When orthorhombic Sc3AlO (Cmmm) is calculated with r2SCAN (remark: metallic, and in good metals electrons carry most of the heat), the electronic thermal conductivity LσT at 300 K (Wiedemann–Franz) is 17 W m⁻¹ K⁻¹, the ratio of bulk to shear moduli (K/G) is 1.48, the longitudinal sound velocity vL is 7.43 km/s, the shear sound velocity is 4.43 km/s, the mean sound speed is 4.90 km/s, the characteristic Debye temperature Θ is 568 K and the minimum lattice thermal conductivity is 1.4 W m⁻¹ K⁻¹.

When YNi4Ga (Cmmm) is calculated with r2SCAN (remark: metallic, and in good metals electrons carry most of the heat), the electronic thermal conductivity LσT at 300 K (Wiedemann–Franz) is 55 W m⁻¹ K⁻¹, the ratio of bulk to shear moduli (K/G) is 2.17, the longitudinal sound velocity vL is 5.63 km/s, the shear sound velocity is 3.01 km/s, the mean sound speed is 3.36 km/s, the characteristic Debye temperature Θ is 418 K and the minimum lattice thermal conductivity is 1.1 W m⁻¹ K⁻¹.

When cubic Li2PdSb (F-43m) is calculated with r2SCAN (remark: metallic, and in good metals electrons carry most of the heat), the electronic thermal conductivity LσT at 300 K (Wiedemann–Franz) is 51 W m⁻¹ K⁻¹, the ratio of bulk to shear moduli (K/G) is 2.31, the longitudinal sound velocity vL is 4.28 km/s, the shear sound velocity is 2.24 km/s, the mean sound speed is 2.51 km/s, the characteristic Debye temperature Θ is 297 K and the minimum lattice thermal conductivity is 0.77 W m⁻¹ K⁻¹.

When Ti3TaN4 (Pm-3m) is calculated with r2SCAN (remark: metallic, and in good metals electrons carry most of the heat), the electronic thermal conductivity LσT at 300 K (Wiedemann–Franz) is 31 W m⁻¹ K⁻¹, the ratio of bulk to shear moduli (K/G) is 1.61, the longitudinal sound velocity vL is 8.43 km/s, the shear sound velocity is 4.91 km/s, the mean sound speed is 5.45 km/s, the characteristic Debye temperature Θ is 758 K and the minimum lattice thermal conductivity is 2.2 W m⁻¹ K⁻¹.

We ran r2SCAN on Rh3Tl2S2 (R-3m) (remark: metallic, and in good metals electrons carry most of the heat) and found that its electronic thermal conductivity LσT at 300 K (Wiedemann–Franz) is 8.1 W m⁻¹ K⁻¹, its ratio of bulk to shear moduli (K/G) is 2.11, its longitudinal sound velocity vL is 3.93 km/s, its shear sound velocity is 2.12 km/s, its mean sound speed is 2.37 km/s, its characteristic Debye temperature Θ is 265 K and its minimum lattice thermal conductivity is 0.64 W m⁻¹ K⁻¹.

When Ag3Sn (I4/mmm) is calculated with r2SCAN (remark: metallic, and in good metals electrons carry most of the heat), the electronic thermal conductivity LσT at 300 K (Wiedemann–Franz) is 71 W m⁻¹ K⁻¹, the ratio of bulk to shear moduli (K/G) is 3.91, the longitudinal sound velocity vL is 3.47 km/s, the shear sound velocity is 1.51 km/s, the mean sound speed is 1.71 km/s, the characteristic Debye temperature Θ is 191 K and the minimum lattice thermal conductivity is 0.51 W m⁻¹ K⁻¹.

We ran r2SCAN on hexagonal ScCuGe (P-62m) (remark: metallic, and in good metals electrons carry most of the heat) and found that its electronic thermal conductivity LσT at 300 K (Wiedemann–Franz) is 19 W m⁻¹ K⁻¹, its ratio of bulk to shear moduli (K/G) is 1.51, its longitudinal sound velocity vL is 5.87 km/s, its shear sound velocity is 3.48 km/s, its mean sound speed is 3.85 km/s, its characteristic Debye temperature Θ is 454 K and its minimum lattice thermal conductivity is 1.1 W m⁻¹ K⁻¹.

We ran r2SCAN on orthorhombic Sc3AsS2 (Immm) (remark: metallic, and in good metals electrons carry most of the heat) and found that its electronic thermal conductivity LσT at 300 K (Wiedemann–Franz) is 33 W m⁻¹ K⁻¹, its ratio of bulk to shear moduli (K/G) is 1.60, its longitudinal sound velocity vL is 6.70 km/s, its shear sound velocity is 3.91 km/s, its mean sound speed is 4.34 km/s, its characteristic Debye temperature Θ is 487 K and its minimum lattice thermal conductivity is 1.1 W m⁻¹ K⁻¹.

We ran r2SCAN on L12 LaPb3 (Pm-3m) (remark: metallic, and in good metals electrons carry most of the heat) and found that its electronic thermal conductivity LσT at 300 K (Wiedemann–Franz) is 31 W m⁻¹ K⁻¹, its ratio of bulk to shear moduli (K/G) is 2.94, its longitudinal sound velocity vL is 2.70 km/s, its shear sound velocity is 1.31 km/s, its mean sound speed is 1.47 km/s, its characteristic Debye temperature Θ is 140 K and its minimum lattice thermal conductivity is 0.30 W m⁻¹ K⁻¹.

We ran r2SCAN on orthorhombic TiNb2Pt (Ama2) (remark: metallic, and in good metals electrons carry most of the heat) and found that its electronic thermal conductivity LσT at 300 K (Wiedemann–Franz) is 17 W m⁻¹ K⁻¹, its ratio of bulk to shear moduli (K/G) is 2.05, its longitudinal sound velocity vL is 5.65 km/s, its shear sound velocity is 3.07 km/s, its mean sound speed is 3.43 km/s, its characteristic Debye temperature Θ is 398 K and its minimum lattice thermal conductivity is 1.0 W m⁻¹ K⁻¹.

We ran r2SCAN on rock-salt thorium nitride (remark: metallic, and in good metals electrons carry most of the heat) and found that its electronic thermal conductivity LσT at 300 K (Wiedemann–Franz) is 35 W m⁻¹ K⁻¹, its ratio of bulk to shear moduli (K/G) is 2.04, its longitudinal sound velocity vL is 5.11 km/s, its shear sound velocity is 2.78 km/s, its mean sound speed is 3.10 km/s, its characteristic Debye temperature Θ is 357 K and its minimum lattice thermal conductivity is 0.89 W m⁻¹ K⁻¹. Experiment gives it a Debye temperature of 284 K (calorimetric).

We ran r2SCAN on hexagonal PdPtSi (P-62m) (remark: metallic, and in good metals electrons carry most of the heat) and found that its Wiedemann–Franz estimate of the electron thermal conductivity in PBEsol at 300 K is 35 W m⁻¹ K⁻¹, its ratio of bulk to shear moduli (K/G) is 3.83, its longitudinal sound velocity vL is 4.75 km/s, its shear sound velocity is 2.09 km/s, its mean sound speed is 2.36 km/s, its characteristic Debye temperature Θ is 288 K and its minimum lattice thermal conductivity is 0.84 W m⁻¹ K⁻¹.